DFT results

GGA-PBEsol predicts that a GaAl4N5(110) slab in I4/m, No. 87 (13.7 Å slab) has a surface energy of 2.31 J/m2.
PBE0 gives SiC2N4 in Pn-3m, No. 224 a calculated widest gap near the Fermi level of 6.305 eV and a calculated gap between filled and empty levels of 6.305 eV.
GGA-PBEsol gives CoPtNi3 in R3m an elastic constant C13 of 132.8 GPa, an elastic constant C33 of 416.4 GPa, an elastic constant C44 of 88.63 GPa, a largest spin moment on one atom of 1.794 μB, a Poisson's ratio (Hill average) of 0.299 and a longitudinal speed of sound in a polycrystal of 5.605 km/s.
r²SCAN predicts that a Pb3SnS2Se2(110) slab in P4/mmm, No. 123 (6.0 Å slab) has an electron affinity of 2.78 eV.
MACE-MPA-0 (machine-learned potential) predicts that substitutional B on the C site (next to 3 Hf and 3 Zr) in Hf2Zr2C3 in P-1, No. 2 (site fraction 1/12) has a substitution energy of 1.03 eV.
HSE03 gives BeZn3S2Se2 in R3m, No. 160 a calculated band gap of 2.69 eV.
GGA-PBEsol predicts that Pt8Ag in P-31m, No. 162 (remark: without LO-TO splitting) has a top optical phonon of 193 cm-1.
BLYP gives a neutral Ir vacancy in IrNiSi in P4/nmm (24-atom cell) a density of states within about 0.4 eV of the Fermi level of 0.685 states/eV per atom.
HISS gives a Ba2Pt6SiAs(11-20) slab in R-3m, No. 166 (10.0 Å slab) a work function of 4.27 eV.
HSE gives a La3Ag3In(010) slab in P-1, No. 2 (11.2 Å slab) a work function of 2.80 eV.
r2SCAN+D3(BJ) predicts that a MgCd4S3Se2(11-20) slab in R3m, No. 160 (8.3 Å slab) has a surface energy of 0.55 J/m2.
r²SCAN gives the (100) surface of SrRuPF in P4/nmm (6.0 Å film) a density of states within about 0.2 eV of the Fermi level of 0.379 states/eV per atom.
GGA-PBEsol predicts that Pt2PdSn6 in P-3m1, No. 164 has a density of states within about 0.2 eV of the Fermi level of 0.349 states/eV per atom.
MS1 gives MnRhAs in P6_3mc, No. 186 (remark: doubtful: it includes the strain energy of another functional's geometry) an energy of formation of -0.42 eV/atom.
r²SCAN gives Co2Ni3Cu in P4/mmm, No. 123 a net moment of 0.92 μB/atom.
mBEEF gives a neutral Y-site vacancy (next to 3 As, 2 P and 1 S) in Y8As4P3S in R-3m, No. 166 (periodic cell with 32 atoms) a density of states within about 0.4 eV of the Fermi level of 0.195 states/eV per atom.
GGA-PBEsol gives a sheet of YPSe4 an electron affinity of 4.55 eV.
r2SCAN+rVV10 gives an atomically thin sheet of TlCuS in P4/nmm, No. 129 (1L nanosheet) a mean distance to the nearest neighbour of 2.610 Å, a height between the outermost atoms of 5.765 Å and a lattice constant a of 3.810 Å.
r2SCAN+D3(BJ) gives NbSe2IBr in P-1, No. 2 a volume of 28.0 Å³/atom.
rVV10 predicts that an atomically thin sheet of Pb2GeBr6 in P-31m, No. 162 (1L nanosheet) has a hole mass (harmonic mean over directions) of 2.501 m_e.
MACE-MPA-0 (machine-learned potential) predicts that Zr2FeIn in P4/mmm, No. 123 has a bulk modulus of 104 GPa.
HSE predicts that the (010) surface of Zr2Ta3Si4 in P21/c (6.8 Å film) has a density of states within about 0.2 eV of the Fermi level of 0.472 states/eV per atom.
HSE predicts that the (11-20) surface of LaZrNi2Ge2 in P-3m1 (4.2 Å film) has a density of states within about 0.2 eV of the Fermi level of 0.689 states/eV per atom.
optPBE-vdW gives substitutional I on the S site (next to 1 Hf and 2 Sn) in HfSn3S2Se6 in Pm, No. 6 (site fraction 1/4) a calculated gap between filled and empty levels of 0.000 eV.